dissociation of adsorbed CH₃CH₂C(O)CHCHCHCH into adsorbed CH₃CH₂C(O)CHCHCHC and H on Ru(0001)
functional: harmonic transition-state theory on r2SCAN+rVV10//rev-vdW-DF2
remark: the same calculation in rev-vdW-DF2 missed its lab check on barriers
log₁₀ of the forward rate constant k_f (s⁻¹) at 200 °C: 9.8
log₁₀ of the forward rate constant k_f (s⁻¹) at 300 °C: 10.4
log₁₀ of the forward rate constant k_f (s⁻¹) at 400 °C: 10.8
log10 of the reverse rate coefficient in s⁻¹ per surface site at 300 °C, for unit coverages of the reacting species: 6.4

nickel-doped HfO₂ in the polar Pca2_1 phase, Ni on 3.12% of cation sites with compensating V_O on 1.56% of O sites, stress-free, one quasi-random Hf31NiO63 cell
functional: HSE06
remark: not checked against measurements
calculated energy gap (counting any defect levels): 4.64 eV

NiAs2 in Pbca, r2SCAN structure, axes a < b < c
functional: r2SCAN + Boltzmann transport with a constant mean free path
remark: this method missed its lab check; a component's sign depends on the scattering that is assumed; the bands' parts of the mean Hall coefficient nearly cancel, so unequal scattering could change even its sign
295 K ordinary Hall coeff. (low field, B along a, − for electrons, + for holes): -8.84 ×10⁻¹⁰ m³/C
ordinary R_H (B ∥ b, B → 0, 295 K): 6.46 ×10⁻¹⁰ m³/C
low-field ordinary Hall coefficient R_H at 295 K for B ∥ c: -8.61 ×10⁻¹⁰ m³/C
directional mean of the ordinary Hall coefficient for ω_cτ ≪ 1 at 295 K (R_H < 0 for electrons): -3.66 ×10⁻¹⁰ m³/C

an 8-layer stack of MoSe2 in AbA BcB CaC AbA BcB CaC AbA BcB stacking, sites lettered from the bottom, anions in capitals
functional: rev-vdW-DF2
remark: not checked against measurements
a (fixed at the monolayer value): 3.294 Å
interlayer binding energy E_b per interface: 22.61 meV/Å²
electrostatic potential jump from the vacuum below to the vacuum above: -385.4 mV
2D polarization P_z (+z upward, normal to the layers): -3.412 pC/m

the aqueous cleavage of the P-O bond of PH(O)(OCH2CH3)-OCH2CH3 by OH⁻, 3 further explicit waters, etchant at 1 mol/L, associative path
functional: ωB97M-V/SMD//B3LYP-D4
remark: this method missed its lab check
effective activation Gibbs energy at 25 °C (maximum rise above the lowest preceding minimum, reactants included): 66.4 kJ/mol
log10(k_Eyring/s⁻¹) per bond at 25 °C with 1 mol/L etchant: 1.2
log10 of the dilute-limit bimolecular TST rate constant per bond in M⁻¹ s⁻¹ at 25 °C: 1.2

rutile SnO2 in P42/mnm, Ta on Sn's site, charge +1
functional: HSE06
minimum principal value of the onsite force-constant tensor Φ_ii of the tantalum atom: 22.1 eV/Å²
middle eigenvalue of the on-site force-constant matrix of Ta: 26.8 eV/Å²
on-site force constant of Ta along the stiffest direction: 35.7 eV/Å²

gas-phase DEA reaction SiH₃(OH) + e⁻ → SiH₂(OH) + H⁻
functional: r2SCAN-D4//ωB97X-D3(BJ)
remark: not checked against measurements
thermochemical threshold at 0 K: 3.05 eV

transition structure for the gas-phase insertion reaction between PtCl₂(CO)₂ and SiF₂ to give Pt(SiClF₂)Cl(CO)₂, singlet path
functional: ωB97X-D3(BJ)
Pt-Cl distance (breaking bond): 2.41 Å
Mayer bond order (MBO) of the Pt–Cl bond being broken: 0.58
length of the forming Pt–Si bond: 2.66 Å
Mayer's bond order for the nascent platinum-silicon bond: 0.33
length of the forming Si–Cl bond: 2.61 Å
Mayer's bond order for the nascent silicon-chlorine bond: 0.40

amorphous ternary oxide containing indium and zinc in a mole ratio of 1 to 3, O atom (neighbours Zn at 1.87 Å (which has 3 O), Zn at 2.00 Å (5 O), Zn at 2.01 Å (4 O), In at 2.26 Å (6 O); 3.16 Å from the defect) at an O vacancy (charge 0; the missing O was bonded to 1 In and 3 Zn; nearest metals Zn at 1.7 Å, Zn at 1.8 Å, In at 2.0 Å, Zn at 2.4 Å and In at 3.3 Å), 1 eV broadening, energy scale calibrated to ZnO's measured peak
functional: r2SCAN with half a core hole
remark: such values missed their lab check; a learned potential made the glass
photon energy at which the O K-edge absorption cross section first reaches 0.25 Mb: 531.43 eV
centroid energy of the O K-edge absorption spectrum between 528 and 548 eV: 538.85 eV
O K-edge NEXAFS peak position (1st of 3): 534.0 eV
O K-edge photoabsorption peak location (no. 2 of 3): 536.3 eV
energy of the 3rd of 3 peaks in the O K-edge XAS spectrum: 540.6 eV

oxygen vacancy near the a-Al₂O₃/β-Ga₂O₃(-201) interface, 1.1 Å into the β-Ga2O3 from interface 1, total charge +2, reaction: H in the O vacancy + H on a nearby anion → the vacancy + H2
functional: HSE06 + transition-state theory with a kT/h prefactor
remark: one path at one site in one model; the reactants have a lower arrangement; not checked against measurements
log10 of the ZPE-corrected forward rate constant in s⁻¹ at 125 °C: 8.2
log10 of the ZPE-corrected forward rate constant in s⁻¹ at 400 °C: 10.3

aqueous [BiF(H₂O)₇]²⁺ ion, dodecahedral, singlet
functional: B3LYP-D4/C-PCM with no outer waters
bond distance between Bi and F: 2.156 Å
shortest Bi–O(water) distance: 2.522 Å
max. bismuth–water bond length r(Bi–O_w): 2.712 Å

gas-phase reaction Sc(Me-amd)Cp2 → Sc(Me-amd)Cp + Cp, Me-amd: N,N'-dimethylacetamidinate
functional: r2SCAN-D4//PBE0-D3(BJ)
remark: not checked against measurements
298 K enthalpy of reaction: 390.7 kJ/mol

W in Im-3m, off-center N on W's site
functional: RPBE + defect scattering theory
remark: spin-orbit coupling would change it
specific residual resistivity (dilute limit): 12.0 μΩ cm per at.%

monoclinic (P21/c) ZrO2 with Gd on 6.25% of the cation sites, Si on 3.12% of the cation sites and compensating vacancies on 1.56% of the O sites, stress-free, one quasi-random Zr29Gd2SiO63 cell
functional: r²SCAN
remark: not checked against measurements
energy above the polar orthorhombic phase (Pca2_1): -36.0 meV per formula unit

silicon-rich hydrogenated amorphous silicon nitride (SiN:H) with 13% H (modelled as Si52N56H16), reaction Si-Si + HF → Si-F + H-Si of one molecule with one Si-Si bond, at one 2.34 Å bond picked as typical, with the attacked Si bonded to 3 N and 1 Si, and the leaving Si to 3 N and 1 Si at angles of 94°, 101° and 129° to the bond
functional: rev-vdW-DF2 on r2SCAN+rVV10 geometries
remark: not checked against measurements; the glass is a bond-switching model
insertion energy of the intact molecule from the gas phase to a site beside the bond in the empty glass: -0.26 eV

amorphous GeO₂ with one added Li atom, charge +1, mean over cells
functional: r²SCAN
remark: a learned potential made the glass
Li Bader charge, initial configuration of migration: 0.93 e
total magnetic moment in the initial state of migration: 0 Bohr magnetons
nearest-neighbor distance of Li in the initial state of migration: 1.98 Å
host strain energy at the start of the migration path: 0.47 eV

amorphous In-Zn oxide (In:Zn = 1:2), O atom (bonded to 2 In and 2 Zn; 2.57 Å from the defect) at an O vacancy holding one H (charge +1; as H on metal; the missing O was bonded to 1 In and 2 Zn; nearest metals Zn at 1.9 Å, In at 2.0 Å, Zn at 2.0 Å, In at 3.2 Å and Zn at 3.3 Å)
functional: HSE06 on r2SCAN geometries
remark: such values missed their lab check; a learned potential made the glass
NQCC C_Q for ¹⁷O: 2.19 MHz

a single Mo adatom on Cu(100) with In in a quarter of its top layer
functional: transition-state theory on PBEsol with r2SCAN+rVV10's prefactor
remark: not checked against measurements; the adatom is metastable, as it's lower once it enters or rearranges the surface; the adatom is partly embedded, or the surface buckles under it; functionals disagree on its spin; the added element's arrangement is assumed; the prefactor is assumed, and may be tenfold off
adatom-surface atom exchange rate per path at 25 °C: 1.4e+09 s⁻¹
adatom-surface atom exchange rate per path at 100 °C: 6.2e+09 s⁻¹
adatom-surface atom exchange rate per path at 250 °C: 3.3e+10 s⁻¹
adatom-surface atom exchange rate per path at 400 °C: 8.4e+10 s⁻¹

Si in the symmetric tilt Σ3(112)/[1-10] GB of fcc Al, substituting for Al 1.1 Å from the boundary plane, one solute atom per 0.78 nm²
functional: r²SCAN
remark: this method missed its lab check
segregation energy from substitutional solution in bulk aluminum (negative when the solute is bound): -0.06 eV

aqueous Si–Ge oxidation reaction between H₂O₂ and the SiH₂(OH)–Ge(SiH₃)₃ molecular cluster model of SiGe, 3 further explicit waters, etchant at 1 mol/L, multistep oxidation
functional: B3LYP-D4/C-PCM
remark: this method missed its lab check; ωB97M-V's barriers for Ge and SiGe are far above those from measured etch rates
Gibbs energy change at 25 °C on going from the structure at the foot of the ωB97M-V barrier to the one at its top: 77.7 kJ/mol

an isolated pair of neutral P and Rb atoms, lowest electronic state found, relative to the separate atoms
functional: scalar-relativistic LDA
remark: not checked against measurements
V(r = 1.8 Å): 3.593 eV
V(r = 2 Å): 1.251 eV
V(r = 2.2 Å): 0.238 eV
V(r = 2.4 Å): -0.680 eV
V(r = 2.6 Å): -1.169 eV

an isolated pair of neutral Li and Zn atoms, lowest electronic state found, relative to the separate atoms
functional: scalar-relativistic LDA
remark: not checked against measurements
V(r = 2.2 Å): 0.000 eV
V(r = 2.4 Å): -0.216 eV
V(r = 2.6 Å): -0.304 eV

gas-phase dissociation GaMe(dmae)⁺ → GaMe⁺ + dmae, dmae: 2-dimethylaminoethoxo
functional: ωB97M-V//ωB97X-D3(BJ)
remark: not checked against measurements
E_diss at 0 K: 5.48 eV

W_5 cluster on 1L-WSe₂, lowest heaped or upright form
functional: r2SCAN+rVV10
minimum intra-cluster W-W bond length: 2.33 Å
shortest bond length to surface Se: 2.54 Å
Q_Bader of the cluster: 1.02 e
cluster net spin magnetic moment from Hirshfeld analysis: 1.4 Bohr magnetons
adhesion energy of the cluster to the support, without cluster relaxation energy (positive = attractive): 3.54 eV

self-trapped holes (a peroxide at charge +2) in amorphous In-Ga oxide (In:Ga = 1:2), on atoms within a few Å of an O site at the top of the valence band, originally bonded to Ga at 1.84 Å, Ga at 1.88 Å, Ga at 1.96 Å
functional: r²SCAN
remark: a learned potential made the glass; not checked against measurements, and a related check on crystals missed; a single hole may be bound too weakly; one site in one model
(+2/+1) defect level below the bottom of the conduction band: 1.70 eV
(+1/0) defect level below the bottom of the conduction band: 1.91 eV
(+2/+1) defect level above the top of the valence band: 0.29 eV
(+1/0) defect level above the top of the valence band: 0.08 eV

Lu-substituted wurtzite AlN (8.33% cation-site substitution), (0001) film at -1% biaxial strain, one quasi-random Al44Lu4N48 cell
functional: GGA-PBEsol
remark: not checked against measurements
lattice parameter a: 3.133 Å
c-axis lattice parameter: 5.053 Å

interstitial N in a stack of amorphous SiO2 between TaN(001) electrodes with 4.0 more O per nm², 2.0 Å from the electrode's outer plane at interface 1, 8.0×10¹³ per cm²
functional: HSE06
remark: one site in one model
number of electrons the electrode gains from the defect, from Bader analysis: -1.21
net Bader charge of the N atom: -1.62 e

dissociation of adsorbed CCHCHCHCCH₂CH₂CHO into adsorbed CCHCHCHCCH₂CH₂CO and H on Rh(111)
functional: harmonic transition-state theory on RPBE//rev-vdW-DF2
log₁₀ of the forward rate constant k_f (s⁻¹) at 200 °C: 13.0
log₁₀ of the forward rate constant k_f (s⁻¹) at 300 °C: 13.1
log₁₀ of the forward rate constant k_f (s⁻¹) at 400 °C: 13.1
log10 of the reverse rate coefficient in s⁻¹ per surface site at 300 °C, for unit coverages of the reacting species: 5.2

the reaction Al(CH3CH(CH2)CH3)3Cl* + RuCl3* → Al(CH3CH(CH2)CH3)2Cl* + Ru(CH3CH(CH2)CH3)Cl3* on Al-terminated RuAl(100)
functional: rev-vdW-DF2
remark: this method missed its lab check; a bond is so stretched that an adsorbate may be little more than its pieces; the barrier may be far too high, as the path may not begin at the reactant's lowest pose; only an estimate, as no saddle converged
E_a relative to separately adsorbed reactants: 0.88 eV

gaseous HO2, name: hydroperoxyl radical
functional: B2GP-PLYP-D3(BJ)//ωB97X-D3(BJ)
remark: not checked against measurements
vertical ionization energy: 11.48 eV
vertical electron affinity EA_v: 0.43 eV
E(neutral) − E(anion) at the anion's equilibrium geometry: 1.38 eV

Si dangling bond back-bonded to three O atoms near the SiO₂/Si(110) interface, 4.3 Å into the amorphous SiO2 from interface 2, total charge 0, reaction: Si• + H2 → Si-H + H
functional: LC-ωPBE
remark: one path at one site in one model; the reactants have a lower arrangement; the same calculation in HSE06 missed its lab check
activation energy of the forward reaction: 0.27 eV

breaking of the Si-O bond in a cluster model of SiO₂, Si(OSiH₃)₂Cl-OSiH₃, on reaction with OH⁻ in the aqueous phase, 3 further explicit waters, etchant at 1 mol/L, associative path
functional: ωB97M-V/SMD//B3LYP-D4
remark: this method missed its lab check
electronic energy of the pre-reaction complex with respect to the separated reactants: -29.5 kJ/mol
ΔE_elec of TS1 (Si–O formation, H transfer) vs. separated reactants: -15.5 kJ/mol
electronic energy of INT (adduct) relative to infinitely separated reactants: -100.6 kJ/mol
relative electronic energy of transition state 2 (Si-O scission and H transfer, separated reactants as zero): -63.0 kJ/mol
ΔE_el(separated reactants → product complex): -94.4 kJ/mol